Computed values

According to r2SCAN+rVV10, a gain peak (mostly the antisymmetric Si-H stretch of SiH2 bonded to two Ge) in the infrared difference spectrum (after less before, reacting groups only, field normal to the surface, 20 cm-1 line width) of the step SiH2(g) → SiH2* (at neighbouring atoms of two dimers in one row (bare Ge and bare Ge)) on clean Si(001)-2×1 (2.4 nm² cell) (remark: not checked against measurements; this method's intensities are noisy on Si and Ge, and weak ones by twofold or more; the product may have lower forms) has an integrated absorption intensity A gained per cell, as for one IR line of equal height of 31 km/mol. At the r2SCAN+rVV10 level, a gain peak (mostly the Si-O stretch of O bonded to Hf and Si) in the infrared difference spectrum (after less before, reacting groups only, field normal to the surface, 20 cm-1 line width) of the step O-H* + HfCp(NMe2)3 → O-Hf(C5H5)(NMe2)2* + HNMe2 on Q³ α-cristobalite SiO2(101) surface (4.9 SiOH nm⁻²) (1.6 nm² surface cell) (remark: not checked against measurements; the product may have lower forms) shows an integrated absorption intensity A gained per cell, as for one IR line of equal height of 380 km/mol. According to r2SCAN+rVV10, a gain peak (mostly the O-H stretch of hydrogen-bonded OH bonded to two Al; the higher in wavenumber of 2 such) in the infrared difference spectrum (after less before, reacting groups only, field normal to the surface, 20 cm-1 line width) of the step O-H* + Hf(MeCp)2Me(OMe) → O-Hf(MeCp)2(OMe)* + CH4 on hydroxylated α-Al2O3(0001), with 15.3 bridging OH per nm² (1.4 nm² cell) (remark: not checked against measurements; the product may have lower forms) has an integrated absorption intensity A gained per cell, as for one IR line of equal height of 140 km/mol.